{"compound": "Cu2HgSnTeSe3", "space_group": "Cm", "method": "r²SCAN+rVV10", "electric field gradient V_zz at Cu [×10²¹ V/m²]": -1.03, "copper electric field gradient (EFG) asymmetry parameter": 0.91, "modulus of the copper nuclear quadrupole coupling e²Qq/h [MHz]": 5.49, "frequency of the uppermost Cu NQR line [MHz]": 3.10, "electric field gradient V_zz at Sn [×10²¹ V/m²]": -2.45, "tin electric field gradient (EFG) asymmetry parameter": 0.61}
{"compound": "RbTl2PuI6", "space_group": "R3", "method": "r²SCAN+rVV10", "VB1–VB2 splitting in the spin channel of the VBM [eV]": 0.06, "ΔE to VB top of opposite spin [eV]": 0.45}
{"compound": "Pd4CuGaP", "space_group": "P4/mmm", "method": "r2SCAN", "remark": "metallic, and in good metals electrons carry most of the heat", "electronic thermal conductivity at 300 K from the Wiedemann–Franz law (PBEsol) [W/(m K)]": 62, "Pugh's ductility index (B/G)": 3.53, "longitudinal sound velocity [km/s]": 4.95, "transverse sound velocity [km/s]": 2.25, "mean sound speed [km/s]": 2.53, "Debye temperature T_D [K]": 310, "minimal lattice thermal conductivity (k_min) [W/(m K)]": 0.89}
{"compound": "Cu11Ga3", "space_group": "Amm2", "method": "r2SCAN", "plasma energy [eV]": 7.15, "root mean square (RMS) electron velocity on the Fermi surface [×10⁵ m/s]": 8.62, "product of resistivity and mean free path [×10⁻¹⁶ Ω m²]": 8.89, "lowest Drude plasma frequency [eV]": 5.89, "largest intraband plasma frequency [eV]": 8.33, "product of resistivity and electron mean free path along the most favourable axis [×10⁻¹⁶ Ω m²]": 6.97}
{"compound": "YHf2Ir2", "space_group": "I4/mmm", "method": "r2SCAN", "imaginary part of the interband dielectric function at 0.5 eV": 59, "imaginary part of the interband dielectric function at 0.75 eV": 32, "imaginary part of the interband dielectric function at 1 eV": 20, "imaginary part of the interband dielectric function at 1.25 eV": 21, "imaginary part of the interband dielectric function at 1.5 eV": 24, "imaginary part of the interband dielectric function at 2 eV": 15}
{"compound": "Y2AsSe", "space_group": "P4/mmm", "method": "r2SCAN", "mean energy of the filled selenium 4p states measured from the Fermi level [eV]": -5.15}
{"compound": "Cs2UCd2As4", "space_group": "C2/m", "method": "r²SCAN+rVV10", "ΔE_f [eV/atom]": -0.59}
{"compound": "KNiTc2O8", "space_group": "C2/m", "method": "r2SCAN", "mean atomic spin moment of nickel including its induced spin density [μ_B]": 1}
{"compound": "bismuth antimonide", "space_group": "R-3m", "method": "r²SCAN+rVV10", "Sb 5p electron count per atom (filled states)": 3.2, "mean energy of the filled antimony 5p states measured from the Fermi level [eV]": -3.04}
{"compound": "Ba4PbS5", "space_group": "I4", "method": "r²SCAN+rVV10", "average electron effective mass [m₀]": 0.49}
{"compound": "NiRuIr", "space_group": "Imm2", "method": "r2SCAN", "lightness in the CIE L*a*b* color space": 90, "a* (CIELAB colour)": 0.00, "CIE b*": 1, "colour coordinate C* (CIELAB)": 1}
{"compound": "Sr5Si3H", "space_group": "I4/mcm", "method": "r2SCAN", "nearest-neighbour spacing d(Si–Si) [angstrom]": 2.40, "minimum strontium–hydrogen bond distance d_min [angstrom]": 2.50, "minimum strontium–silicon bond distance d_min [angstrom]": 3.27}